Relaxed structures from a DFT study of a P vacancy near the interface of pseudomorphic In0.5Ga0.5As on InP(001)

They can include metastable forms and reference structures, such as a clean host or a free molecule. Learned potentials proposed many of the starting structures, and made any amorphous part.

A periodic cell (As56Ga24In72P39, charge -1), relaxed in r2SCAN:
191
Lattice="11.8138 0 0 0 11.8138 0 0 0 35.5036" pbc="T T T"
As 4.378 1.554 0.742
As 10.291 1.555 0.735
As 1.533 4.308 0.731
As 7.451 4.327 0.742
As 4.394 7.472 0.735
As 10.29 7.459 0.744
As 1.546 10.231 0.742
As 7.45 10.227 0.735
Ga 2.957 2.94 2.214
Ga 8.87 2.94 2.212
In 0.006 5.884 2.176
In 5.914 5.897 2.179
Ga 8.867 8.845 2.214
Ga 2.968 8.852 2.214
In 0.009 11.801 2.177
In 5.916 11.797 2.175
As 7.512 1.449 3.666
As 1.605 1.45 3.671
As 4.307 4.439 3.666
As 10.214 4.437 3.672
As 1.608 7.354 3.66
As 7.512 7.357 3.671
As 4.311 10.348 3.673
As 10.215 10.346 3.666
In 0.002 2.945 5.125
In 5.909 2.945 5.12
Ga 2.955 5.901 5.148
In 0.005 8.85 5.117
In 5.91 8.853 5.125
Ga 8.863 11.806 5.148
Ga 8.862 5.9 5.151
Ga 2.956 11.808 5.152
As 4.317 1.477 6.609
As 10.222 1.474 6.609
As 1.587 4.428 6.608
As 7.491 4.426 6.608
As 4.316 7.381 6.608
As 10.225 7.383 6.607
As 1.585 10.332 6.606
As 7.494 10.335 6.609
Ga 2.95 2.955 8.071
Ga 8.856 2.953 8.071
In 5.903 5.905 8.089
In 11.811 5.906 8.088
Ga 2.949 8.86 8.07
Ga 8.858 8.86 8.071
In 5.904 11.813 8.088
In 11.811 11.811 8.088
As 1.587 1.489 9.548
As 7.495 1.489 9.549
As 10.21 4.426 9.548
As 1.588 7.396 9.549
As 7.494 7.396 9.548
As 4.303 10.333 9.548
As 10.21 10.333 9.55
As 4.302 4.427 9.551
Ga 2.944 0.006 11.01
Ga 8.851 0.006 11.013
In 5.898 2.958 11.032
In 11.805 2.959 11.033
Ga 2.943 5.914 11.014
Ga 8.851 5.913 11.011
In 5.897 8.865 11.033
In 11.805 8.865 11.032
As 4.305 1.469 12.489
As 10.211 1.47 12.491
As 1.573 4.459 12.492
As 7.482 4.457 12.488
As 4.303 7.378 12.492
As 10.211 7.376 12.488
As 1.575 10.365 12.487
As 7.481 10.365 12.49
Ga 2.939 2.965 13.932
Ga 8.844 2.966 13.934
Ga 2.936 8.875 13.935
Ga 8.845 8.871 13.932
In 5.892 0.012 13.999
In 11.8 0.011 13.997
In 5.893 5.917 13.996
In 11.797 5.921 14.001
As 1.584 1.527 15.427
As 7.489 1.528 15.432
As 4.287 4.411 15.427
As 10.19 4.413 15.43
As 1.577 7.442 15.433
As 7.49 7.433 15.427
As 4.285 10.322 15.431
As 10.194 10.318 15.427
Ga 2.932 0.02 16.871
Ga 8.842 0.015 16.865
In 5.885 2.972 16.949
In 11.795 2.972 16.941
Ga 2.932 5.925 16.86
Ga 8.838 5.925 16.871
In 5.886 8.876 16.942
In 11.788 8.885 16.956
As 4.333 1.403 18.366
As 10.252 1.393 18.354
As 1.52 4.556 18.351
As 7.419 4.559 18.365
As 4.336 7.302 18.351
As 10.239 7.304 18.365
As 1.517 10.471 18.367
As 7.429 10.456 18.354
In 2.921 2.986 19.941
In 8.844 2.977 19.918
In 2.922 8.874 19.927
In 8.818 8.874 19.943
In 5.88 0.014 19.969
In 11.798 0.046 19.997
In 5.868 5.935 19.987
In 11.799 5.936 19.976
P 7.347 1.527 21.404
P 10.325 4.434 21.413
P 4.378 4.461 21.447
P 1.452 7.423 21.431
P 7.315 7.438 21.448
P 4.405 10.333 21.414
P 10.335 10.323 21.412
P 1.437 1.562 21.459
In 2.915 0.005 22.89
In 8.842 0.017 22.851
In 5.869 2.986 22.904
In 8.846 5.938 22.878
In 11.806 3.061 22.989
In 2.909 5.951 22.975
In 5.805 8.866 22.98
In 11.8 8.88 22.95
P 10.311 1.491 24.337
P 7.359 10.37 24.335
P 4.393 1.501 24.355
P 7.359 4.459 24.352
P 10.333 7.359 24.374
P 1.509 10.322 24.394
P 1.385 4.588 24.523
P 4.291 7.465 24.509
In 5.905 0.037 25.818
In 8.821 2.944 25.816
In 2.879 2.968 25.815
In 5.898 5.974 25.81
In 8.858 8.885 25.782
In 11.795 11.807 25.785
In 11.764 6.123 26.201
In 2.751 8.853 26.217
P 1.48 1.435 27.297
P 7.424 1.429 27.305
P 4.459 4.404 27.257
P 10.268 4.358 27.312
P 7.421 7.377 27.295
P 10.436 10.237 27.261
P 4.497 10.397 27.31
In 0.373 8.433 28.112
In 11.789 2.905 28.725
In 5.958 8.888 28.724
In 8.948 11.725 28.745
In 5.945 2.907 28.772
In 8.899 5.898 28.804
In 2.954 11.761 28.8
In 3.155 5.726 28.943
P 10.491 7.443 30.073
P 1.419 10.147 30.058
P 10.359 1.433 30.246
P 4.43 1.471 30.248
P 1.453 4.392 30.233
P 4.469 7.425 30.245
P 7.438 10.304 30.248
P 7.395 4.405 30.251
In 11.787 5.944 31.65
In 8.978 8.809 31.644
In 0.05 11.683 31.594
In 2.965 2.926 31.744
In 8.88 2.919 31.72
In 5.935 5.889 31.711
In 2.908 8.884 31.686
In 5.933 11.791 31.679
P 1.466 1.388 33.142
P 7.391 1.434 33.192
P 4.439 4.445 33.198
P 10.365 4.438 33.165
P 1.484 7.341 33.178
P 7.437 7.361 33.153
P 4.444 10.334 33.164
P 10.373 10.33 33.177
In 0.014 2.914 34.601
In 5.918 2.936 34.638
In 0.019 8.837 34.634
In 5.934 8.841 34.604
In 2.954 5.901 34.696
In 8.879 5.885 34.675
In 2.969 11.794 34.671
In 8.884 11.785 34.673

A periodic cell (As56Ga24In72P39, charge -4, net moment 1 μB), relaxed in r2SCAN:
191
Lattice="11.8138 0 0 0 11.8138 0 0 0 35.5036" pbc="T T T"
As 4.359 1.55 0.74
As 10.265 1.551 0.742
As 1.524 4.334 0.746
As 7.419 4.317 0.748
As 4.367 7.46 0.729
As 10.258 7.455 0.727
As 1.512 10.21 0.746
As 7.431 10.226 0.747
Ga 2.941 2.937 2.205
Ga 8.846 2.933 2.209
In 5.886 5.89 2.172
In 11.796 5.899 2.17
Ga 2.943 8.833 2.205
Ga 8.854 8.84 2.205
In 5.894 11.797 2.172
In 11.801 11.794 2.17
As 1.588 1.44 3.668
As 7.495 1.439 3.673
As 4.289 4.427 3.671
As 10.198 4.429 3.666
As 1.588 7.346 3.674
As 7.495 7.346 3.667
As 4.29 10.333 3.666
As 10.2 10.333 3.669
In 5.898 2.94 5.119
In 11.805 2.94 5.116
Ga 2.943 5.89 5.144
Ga 8.853 5.893 5.141
In 5.899 8.846 5.117
In 11.808 8.848 5.121
Ga 2.947 11.799 5.14
Ga 8.854 11.798 5.142
As 4.309 1.461 6.606
As 10.217 1.461 6.604
As 1.576 4.415 6.609
As 7.485 4.418 6.606
As 4.309 7.368 6.604
As 10.217 7.368 6.606
As 1.58 10.326 6.608
As 7.484 10.323 6.607
Ga 2.954 2.949 8.064
Ga 8.863 2.95 8.063
In 5.907 5.904 8.084
In 11.812 5.902 8.086
Ga 2.957 8.857 8.064
Ga 8.862 8.856 8.063
In 0 11.811 8.084
In 5.906 11.809 8.085
As 1.594 1.483 9.548
As 7.501 1.483 9.548
As 4.309 4.419 9.548
As 1.594 7.39 9.549
As 7.501 7.39 9.548
As 10.215 10.325 9.548
As 10.214 4.418 9.55
As 4.308 10.325 9.55
Ga 2.963 0.01 11.008
Ga 8.87 0.009 11.008
In 0.009 2.961 11.029
In 5.915 2.961 11.03
Ga 2.964 5.916 11.008
Ga 8.87 5.917 11.009
In 0.007 8.868 11.03
In 5.915 8.867 11.029
As 4.324 1.47 12.491
As 10.232 1.469 12.491
As 1.596 4.455 12.487
As 7.5 4.457 12.488
As 4.325 7.376 12.491
As 10.231 7.376 12.492
As 1.592 10.365 12.487
As 7.502 10.363 12.488
Ga 2.969 2.973 13.933
Ga 8.874 2.973 13.929
Ga 2.965 8.881 13.928
Ga 8.875 8.88 13.933
In 0.013 0.016 14
In 5.921 0.017 13.996
In 0.017 5.922 13.995
In 5.92 5.923 14
As 1.614 1.529 15.428
As 7.52 1.53 15.423
As 4.315 4.415 15.432
As 10.226 4.413 15.425
As 1.614 7.437 15.423
As 7.521 7.436 15.427
As 4.316 10.319 15.424
As 10.223 10.319 15.431
Ga 2.97 0.019 16.868
Ga 8.874 0.024 16.868
In 0.014 2.974 16.947
In 5.922 2.972 16.945
Ga 2.972 5.938 16.871
Ga 8.882 5.929 16.867
In 0.01 8.871 16.947
In 5.915 8.878 16.944
As 1.548 4.568 18.348
As 7.47 4.551 18.349
As 1.564 10.442 18.349
As 7.456 10.46 18.348
As 4.377 1.394 18.356
As 10.284 1.393 18.357
As 4.384 7.299 18.368
As 10.277 7.301 18.367
In 2.962 2.989 19.918
In 8.877 2.978 19.937
In 8.842 8.873 19.942
In 5.913 0.01 19.984
In 0.013 5.93 20
In 5.948 5.929 19.992
In 2.964 8.871 19.951
In 0.012 11.811 19.969
P 1.478 1.517 21.372
P 7.388 1.514 21.415
P 4.469 4.42 21.4
P 10.342 4.433 21.431
P 1.481 7.422 21.436
P 4.458 10.321 21.43
P 10.335 10.326 21.404
P 7.388 7.424 21.462
In 2.956 0.03 22.876
In 8.856 0.003 22.905
In 0.004 2.945 22.918
In 5.924 2.969 22.943
In 2.998 5.911 22.91
In 8.914 5.954 22.971
In 5.866 8.837 23.006
In 11.786 8.875 22.953
P 1.521 4.39 24.304
P 1.459 10.409 24.309
P 4.462 1.455 24.371
P 10.304 1.499 24.374
P 7.371 4.477 24.391
P 7.418 10.321 24.393
P 10.465 7.317 24.466
P 4.308 7.449 24.459
In 2.982 2.968 25.833
In 11.788 11.805 25.835
In 8.876 3.018 25.889
In 5.824 5.936 25.86
In 8.945 8.836 25.861
In 5.889 11.756 25.888
In 0.539 6.093 26.042
In 2.423 8.679 26.038
P 10.451 4.518 27.218
P 4.316 10.253 27.218
P 1.474 1.479 27.295
P 7.38 1.478 27.307
P 7.381 7.385 27.3
P 4.29 4.546 27.366
P 10.479 10.225 27.367
In 2.356 6.1 28.598
In 0.58 8.658 28.602
In 5.867 3.026 28.729
In 11.769 2.96 28.745
In 8.95 5.928 28.73
In 5.806 8.834 28.728
In 8.887 11.733 28.729
In 2.986 11.803 28.746
P 4.283 7.312 30.13
P 10.457 7.461 30.135
P 4.445 1.499 30.228
P 10.296 1.459 30.226
P 7.404 4.46 30.202
P 7.356 10.283 30.203
P 1.431 4.351 30.294
P 1.519 10.394 30.295
In 5.846 5.93 31.594
In 8.891 8.812 31.633
In 11.797 0.011 31.688
In 2.941 2.921 31.727
In 8.83 2.951 31.69
In 11.762 5.894 31.652
In 2.983 8.854 31.688
In 5.913 11.796 31.654
P 7.362 7.345 33.136
P 1.456 1.44 33.225
P 7.367 1.442 33.182
P 4.436 4.448 33.168
P 10.309 4.438 33.191
P 1.46 7.348 33.161
P 4.448 10.349 33.192
P 10.318 10.336 33.168
In 5.889 2.943 34.616
In 11.796 2.956 34.633
In 5.92 8.84 34.609
In 11.801 8.837 34.602
In 2.938 5.897 34.652
In 8.816 5.892 34.658
In 2.94 11.778 34.682
In 8.851 11.791 34.666

A periodic cell (As56Ga24In72P39, charge -3), relaxed in r2SCAN:
191
Lattice="11.8138 0 0 0 11.8138 0 0 0 35.5036" pbc="T T T"
As 4.372 1.572 0.747
As 10.278 1.573 0.748
As 4.38 7.482 0.735
As 10.271 7.477 0.735
As 7.435 4.334 0.753
As 1.539 4.35 0.751
As 1.528 10.228 0.751
As 7.446 10.243 0.752
In 0.001 -0.001 2.168
In 5.907 0.002 2.171
Ga 2.954 2.957 2.212
Ga 8.858 2.951 2.214
In 5.9 5.909 2.17
In 11.81 5.917 2.169
Ga 2.955 8.851 2.211
Ga 8.867 8.86 2.212
As 1.602 1.457 3.672
As 7.508 1.455 3.678
As 4.304 4.451 3.677
As 10.213 4.452 3.671
As 1.602 7.363 3.679
As 7.509 7.363 3.671
As 4.305 10.356 3.671
As 10.216 10.357 3.676
Ga 2.955 0 5.146
In 0 2.954 5.115
In 5.907 2.954 5.118
Ga 8.86 5.907 5.147
In 0.003 8.862 5.12
In 5.908 8.86 5.115
Ga 8.861 11.812 5.149
Ga 2.951 5.905 5.152
As 4.319 1.479 6.61
As 10.226 1.48 6.61
As 1.587 4.426 6.613
As 7.496 4.428 6.61
As 4.319 7.387 6.61
As 10.226 7.386 6.61
As 1.591 10.336 6.612
As 7.495 10.333 6.611
In 0.001 0.001 8.085
In 5.907 0 8.085
Ga 2.953 2.952 8.07
Ga 8.861 2.954 8.07
In 0 5.907 8.086
In 5.908 5.908 8.084
Ga 2.955 8.861 8.07
Ga 8.86 8.859 8.069
As 1.596 1.485 9.548
As 7.503 1.485 9.547
As 4.311 4.423 9.546
As 10.218 4.423 9.549
As 1.597 7.392 9.547
As 7.503 7.391 9.548
As 4.312 10.33 9.549
As 10.218 10.329 9.546
Ga 2.953 0.001 11.01
Ga 8.861 0 11.009
In 0 2.953 11.031
In 5.907 2.954 11.03
Ga 2.955 5.907 11.009
Ga 8.86 5.907 11.011
In -0.001 8.861 11.03
In 5.908 8.86 11.031
As 4.318 1.46 12.485
As 10.226 1.458 12.485
As 1.591 4.447 12.483
As 7.494 4.449 12.484
As 4.319 7.366 12.485
As 10.226 7.366 12.485
As 1.587 10.357 12.483
As 7.497 10.355 12.484
Ga 2.954 2.954 13.933
Ga 8.86 2.954 13.929
Ga 2.95 8.862 13.928
Ga 8.86 8.861 13.932
In 0 0 14
In 5.908 0.001 13.997
In 0.003 5.906 13.996
In 5.907 5.907 14
As 1.601 1.513 15.423
As 7.508 1.515 15.419
As 4.305 4.396 15.424
As 10.214 4.394 15.417
As 1.601 7.422 15.418
As 7.508 7.42 15.423
As 4.304 10.301 15.416
As 10.213 10.3 15.423
Ga 8.858 0.002 16.864
In -0.001 2.955 16.949
In 5.907 2.953 16.948
Ga 2.955 5.915 16.866
Ga 8.867 5.908 16.864
In 5.9 8.859 16.946
In 11.809 8.852 16.95
Ga 2.954 11.811 16.865
As 4.361 1.373 18.347
As 10.268 1.372 18.347
As 7.457 4.535 18.343
As 1.535 4.55 18.341
As 1.551 10.426 18.342
As 7.443 10.442 18.342
As 4.369 7.278 18.358
As 10.262 7.281 18.358
In 2.95 2.971 19.917
In 8.865 2.96 19.934
In 2.951 8.853 19.948
In 8.83 8.855 19.94
In 0.001 5.914 19.997
In 5.934 5.914 19.991
In 0 11.796 19.968
In 5.901 11.808 19.983
P 1.467 1.501 21.368
P 7.376 1.5 21.409
P 4.457 4.404 21.394
P 10.332 4.417 21.423
P 1.469 7.408 21.431
P 4.447 10.305 21.422
P 10.324 10.311 21.397
P 7.374 7.41 21.456
In 2.949 0.017 22.875
In 11.811 2.935 22.917
In 5.917 2.959 22.942
In 2.989 5.899 22.909
In 8.848 11.806 22.903
In 8.905 5.942 22.967
In 5.857 8.828 23.006
In 11.777 8.866 22.951
P 1.513 4.381 24.302
P 1.452 10.397 24.307
P 4.455 1.445 24.368
P 10.297 1.49 24.369
P 7.365 4.468 24.388
P 7.411 10.313 24.389
P 10.456 7.308 24.46
P 4.299 7.439 24.456
In 2.979 2.964 25.832
In 11.786 11.802 25.833
In 8.877 3.015 25.888
In 5.824 5.933 25.858
In 8.942 8.831 25.858
In 5.888 11.753 25.887
In 0.531 6.091 26.038
In 2.423 8.675 26.04
P 10.452 4.518 27.217
P 4.316 10.252 27.219
P 1.474 1.477 27.294
P 7.381 1.477 27.306
P 7.38 7.384 27.3
P 4.29 4.542 27.364
P 10.478 10.224 27.365
In 2.37 6.102 28.598
In 0.581 8.668 28.602
In 5.873 3.029 28.73
In 11.774 2.963 28.744
In 8.954 5.932 28.73
In 5.812 8.838 28.73
In 8.892 11.738 28.73
In 2.991 11.807 28.746
P 4.291 7.32 30.137
P 10.464 7.467 30.135
P 4.451 1.506 30.231
P 10.302 1.466 30.228
P 7.411 4.465 30.205
P 7.363 10.29 30.206
P 1.437 4.358 30.294
P 1.526 10.4 30.298
In 5.859 5.942 31.596
In 8.903 8.825 31.634
In 11.808 0.023 31.687
In 2.953 2.934 31.727
In 8.841 2.963 31.692
In 11.773 5.905 31.652
In 2.994 8.866 31.692
In 5.923 11.808 31.654
P 7.375 7.359 33.142
P 1.466 1.453 33.229
P 7.377 1.454 33.187
P 4.448 4.462 33.174
P 10.321 4.453 33.197
P 1.47 7.361 33.167
P 4.459 10.365 33.199
P 10.33 10.351 33.173
In 5.903 2.96 34.617
In 11.81 2.973 34.633
In 0.001 8.854 34.603
In 5.934 8.857 34.609
In 2.952 5.914 34.654
In 8.831 5.91 34.661
In 2.953 11.797 34.684
In 8.864 11.808 34.668

A periodic cell (As56Ga24In72P39, charge -2, net moment 1 μB), relaxed in r2SCAN:
191
Lattice="11.8138 0 0 0 11.8138 0 0 0 35.5036" pbc="T T T"
As 4.367 1.568 0.735
As 10.281 1.575 0.736
As 1.534 4.347 0.743
As 7.436 4.34 0.739
As 4.387 7.486 0.726
As 10.261 7.471 0.723
As 1.529 10.232 0.743
As 7.44 10.239 0.739
In 0 0.001 2.167
In 5.905 0 2.165
Ga 2.951 2.954 2.207
Ga 8.859 2.954 2.206
In 5.902 5.91 2.168
In 11.803 5.914 2.164
Ga 2.959 8.855 2.205
Ga 8.862 8.859 2.206
As 1.601 1.458 3.667
As 7.507 1.457 3.666
As 4.303 4.449 3.667
As 10.21 4.45 3.667
As 1.6 7.364 3.665
As 7.508 7.365 3.667
As 4.305 10.356 3.666
As 10.213 10.357 3.666
Ga 2.953 0 5.144
Ga 8.86 0 5.144
In 5.906 2.954 5.115
In 11.812 2.954 5.115
Ga 2.949 5.905 5.144
Ga 8.859 5.907 5.145
In 0.002 8.862 5.115
In 5.907 8.861 5.115
As 4.318 1.479 6.607
As 10.225 1.479 6.606
As 1.587 4.428 6.608
As 7.494 4.428 6.607
As 4.317 7.385 6.605
As 10.226 7.386 6.606
As 1.588 10.336 6.607
As 7.495 10.335 6.607
In 0 0.001 8.084
In 5.907 0 8.084
Ga 2.953 2.953 8.068
Ga 8.86 2.954 8.068
In -0.001 5.908 8.085
In 5.906 5.908 8.084
Ga 2.954 8.861 8.068
Ga 8.86 8.86 8.068
As 1.596 1.485 9.548
As 7.503 1.485 9.548
As 4.311 4.423 9.547
As 10.218 4.423 9.548
As 1.596 7.392 9.548
As 7.503 7.392 9.548
As 4.311 10.33 9.548
As 10.218 10.329 9.547
Ga 2.954 0.001 11.011
Ga 8.861 0 11.011
In 0 2.954 11.031
In 5.907 2.954 11.031
Ga 2.954 5.908 11.011
Ga 8.861 5.907 11.012
In 0 8.861 11.031
In 5.907 8.861 11.032
As 4.319 1.46 12.489
As 10.225 1.46 12.489
As 1.59 4.448 12.488
As 7.496 4.448 12.489
As 4.318 7.367 12.49
As 10.227 7.366 12.49
As 1.588 10.356 12.488
As 7.496 10.355 12.489
Ga 2.955 2.954 13.935
Ga 8.861 2.954 13.935
Ga 2.951 8.863 13.935
Ga 8.86 8.861 13.934
In 0 0 14
In 5.908 0.001 14.001
In 0.004 5.907 14.002
In 5.908 5.908 14
As 1.602 1.512 15.428
As 7.509 1.513 15.431
As 4.307 4.396 15.429
As 10.214 4.395 15.428
As 1.603 7.421 15.432
As 7.509 7.419 15.428
As 4.305 10.303 15.427
As 10.212 10.302 15.429
Ga 2.953 0.001 16.87
Ga 8.861 0 16.872
Ga 2.962 5.913 16.873
Ga 8.865 5.909 16.87
In 5.904 8.859 16.949
In 0.001 2.953 16.951
In 5.907 2.955 16.952
In 11.806 8.855 16.953
As 1.539 4.547 18.35
As 4.36 1.378 18.36
As 10.274 1.37 18.361
As 7.454 4.537 18.356
As 4.38 7.275 18.37
As 10.256 7.286 18.37
As 1.549 10.428 18.351
As 7.448 10.437 18.356
In 2.953 2.975 19.927
In 8.867 2.962 19.934
In 2.953 8.85 19.939
In 0.004 5.919 19.99
In 5.943 5.917 20.01
In 8.828 8.852 19.96
In 0.001 11.793 19.98
In 5.902 11.807 19.981
P 1.469 1.503 21.389
P 7.378 1.5 21.41
P 4.444 4.424 21.42
P 10.338 4.425 21.426
P 1.471 7.409 21.435
P 4.446 10.297 21.424
P 10.34 10.294 21.423
P 7.381 7.407 21.502
In 2.955 0.004 22.869
In 5.92 2.968 22.926
In 11.811 2.951 22.914
In 2.973 5.921 22.932
In 8.849 11.799 22.887
In 8.941 5.942 22.991
In 5.832 8.827 23.023
In 11.801 8.848 22.974
P 4.466 1.437 24.347
P 10.29 1.5 24.35
P 1.511 4.387 24.335
P 1.458 10.399 24.335
P 7.365 4.478 24.381
P 7.415 10.304 24.38
P 10.506 7.296 24.525
P 4.26 7.456 24.515
In 11.778 0.025 25.816
In 2.99 2.926 25.814
In 8.849 2.995 25.858
In 5.836 5.942 25.851
In 8.932 8.826 25.854
In 5.917 11.772 25.857
In 0.438 5.928 26.141
In 2.52 8.833 26.132
P 1.474 1.478 27.297
P 7.381 1.476 27.304
P 10.385 4.447 27.269
P 4.353 4.474 27.321
P 7.381 7.384 27.301
P 4.382 10.322 27.267
P 10.419 10.292 27.325
In 2.464 5.951 28.477
In 0.486 8.803 28.479
In 5.898 3.007 28.748
In 8.937 5.939 28.748
In 5.826 8.83 28.744
In 8.866 11.758 28.748
In 2.995 0.026 28.773
In 11.769 2.928 28.773
P 4.243 7.305 30.074
P 10.505 7.48 30.079
P 10.291 1.454 30.249
P 7.406 4.468 30.214
P 7.364 10.285 30.213
P 4.459 1.516 30.25
P 1.444 4.37 30.263
P 1.516 10.383 30.261
In 5.823 5.94 31.575
In 11.791 5.924 31.631
In 8.932 8.825 31.616
In 11.807 0.001 31.687
In 2.953 2.951 31.73
In 8.84 2.969 31.71
In 2.971 8.845 31.669
In 5.922 11.8 31.67
P 7.371 7.359 33.095
P 1.466 1.452 33.205
P 7.375 1.453 33.188
P 4.441 4.471 33.174
P 10.333 4.47 33.173
P 1.468 7.36 33.164
P 4.441 10.345 33.173
P 10.333 10.341 33.173
In 5.9 2.962 34.619
In 11.81 2.974 34.62
In 8.823 5.914 34.639
In 0.001 8.85 34.612
In 5.937 8.853 34.59
In 2.949 5.918 34.665
In 2.952 11.794 34.672
In 8.864 11.806 34.67

A periodic cell (As56Ga24In72P39, charge -1), relaxed in r2SCAN:
191
Lattice="11.8138 0 0 0 11.8138 0 0 0 35.5036" pbc="T T T"
As 4.362 1.568 0.726
As 10.286 1.572 0.726
As 1.518 4.312 0.713
As 7.442 4.343 0.723
As 4.363 7.477 0.735
As 10.285 7.477 0.735
As 7.43 10.236 0.723
As 1.542 10.268 0.714
In -0.001 -0.001 2.166
Ga 2.946 2.953 2.201
Ga 8.859 2.956 2.198
In 5.907 5.91 2.166
In 11.812 5.892 2.161
Ga 2.949 8.875 2.198
Ga 8.854 8.857 2.203
In 5.902 11.812 2.161
As 1.598 7.366 3.648
As 1.598 1.459 3.662
As 7.505 1.459 3.654
As 4.302 4.448 3.655
As 10.208 4.446 3.662
As 7.505 7.366 3.664
As 4.303 10.357 3.663
As 10.207 10.354 3.657
Ga 2.951 0.002 5.144
Ga 8.857 0.001 5.138
In 5.904 2.954 5.111
In 11.811 2.953 5.116
Ga 2.952 5.911 5.136
Ga 8.858 5.907 5.144
In 5.904 8.862 5.117
In 11.81 8.857 5.108
As 4.318 1.479 6.603
As 10.223 1.477 6.603
As 1.588 4.431 6.601
As 7.492 4.428 6.603
As 4.316 7.384 6.603
As 10.224 7.385 6.603
As 1.585 10.334 6.6
As 7.494 10.337 6.603
In -0.001 -0.001 8.083
In 5.906 0.001 8.084
Ga 2.953 2.956 8.066
Ga 8.859 2.953 8.067
In 0 5.908 8.083
In 5.905 5.907 8.084
Ga 2.951 8.861 8.066
Ga 8.86 8.861 8.067
As 1.596 1.485 9.547
As 7.503 1.485 9.548
As 4.31 4.423 9.549
As 10.218 4.422 9.546
As 1.596 7.391 9.548
As 7.503 7.391 9.548
As 4.31 10.329 9.546
As 10.218 10.329 9.549
Ga 2.954 -0.001 11.012
Ga 8.861 0.001 11.012
In 0.001 2.955 11.032
In 5.908 2.954 11.032
Ga 2.953 5.908 11.013
Ga 8.862 5.907 11.012
In 0.002 8.861 11.032
In 5.907 8.862 11.031
As 4.321 1.459 12.492
As 10.226 1.461 12.492
As 1.588 4.449 12.495
As 7.498 4.446 12.492
As 4.32 7.367 12.492
As 10.227 7.367 12.492
As 1.592 10.352 12.495
As 7.496 10.355 12.492
Ga 2.955 2.953 13.936
Ga 8.862 2.953 13.94
Ga 2.956 8.857 13.942
Ga 8.862 8.862 13.936
In 0.002 0.001 14
In 5.909 0.001 14.004
In 0.001 5.912 14.006
In 5.909 5.907 13.999
As 1.604 1.511 15.433
As 7.511 1.511 15.441
As 4.309 4.394 15.433
As 10.213 4.397 15.438
As 1.604 7.418 15.446
As 7.511 7.418 15.432
As 4.308 10.303 15.439
As 10.213 10.305 15.434
Ga 2.953 0 16.876
Ga 8.865 -0.001 16.88
Ga 2.955 5.894 16.879
Ga 8.86 5.91 16.875
In 0.005 2.956 16.951
In 5.907 2.956 16.957
In 0.005 8.876 16.957
In 5.913 8.859 16.952
As 4.359 1.377 18.37
As 10.281 1.375 18.37
As 1.558 4.51 18.381
As 7.446 4.54 18.372
As 4.358 7.284 18.36
As 10.282 7.281 18.359
As 7.459 10.434 18.372
As 1.536 10.464 18.382
In 8.871 2.96 19.93
In 2.939 8.856 19.932
In 8.885 8.86 19.94
In 0.014 0.041 20.029
In 2.944 2.916 19.981
In 0.018 5.912 19.979
In 5.887 5.908 19.991
In 5.899 11.807 19.981
P 7.377 1.501 21.41
P 4.405 4.417 21.448
P 10.373 4.403 21.423
P 1.47 7.408 21.441
P 7.379 7.408 21.414
P 4.412 10.317 21.425
P 10.379 10.308 21.445
P 1.473 1.501 21.549
In 8.882 0.015 22.871
In 5.888 2.941 22.914
In 8.878 5.903 22.868
In 5.894 8.864 22.911
In 0.032 3.061 23.044
In 2.923 5.908 22.955
In 0.03 8.862 22.993
In 2.924 11.708 23.007
P 7.432 4.392 24.328
P 7.349 10.394 24.329
P 10.381 1.444 24.372
P 4.377 1.497 24.376
P 4.465 7.359 24.37
P 10.293 7.393 24.37
P 1.384 4.65 24.577
P 1.581 10.135 24.578
In 5.88 0.031 25.835
In 8.888 2.922 25.833
In 2.908 3.017 25.843
In 5.966 5.869 25.792
In 8.803 8.9 25.791
In 0.043 11.752 25.843
In 11.715 6.273 26.224
In 3.049 8.494 26.224
P 1.474 1.477 27.302
P 7.382 1.477 27.299
P 10.294 4.424 27.315
P 4.454 4.451 27.274
P 7.382 7.385 27.297
P 4.474 10.344 27.315
P 10.315 10.319 27.276
In 3.039 6.306 28.393
In 11.724 8.459 28.389
In 8.895 0.019 28.765
In 5.87 2.936 28.763
In 0.039 3.022 28.759
In 8.801 5.86 28.798
In 5.965 8.908 28.796
In 2.91 11.744 28.758
P 1.585 4.64 30.021
P 1.374 10.113 30.02
P 4.373 1.464 30.217
P 10.38 1.505 30.221
P 4.467 7.422 30.231
P 10.285 7.365 30.232
P 7.344 4.376 30.267
P 7.43 10.377 30.268
In 2.922 3.059 31.597
In 0.029 5.902 31.61
In 2.915 8.865 31.648
In 0.026 11.706 31.559
In 5.883 0.018 31.683
In 8.877 2.934 31.725
In 5.889 5.902 31.691
In 8.874 8.867 31.733
P 1.469 1.454 33.048
P 4.401 10.354 33.149
P 7.372 1.453 33.187
P 4.407 4.452 33.175
P 10.371 4.458 33.15
P 1.466 7.361 33.159
P 7.374 7.36 33.181
P 10.367 10.365 33.176
In 2.939 0.039 34.62
In 0.007 2.913 34.569
In 5.893 2.96 34.621
In 0.012 8.855 34.623
In 5.881 8.861 34.608
In 2.933 5.913 34.673
In 8.879 5.906 34.66
In 8.865 11.809 34.673
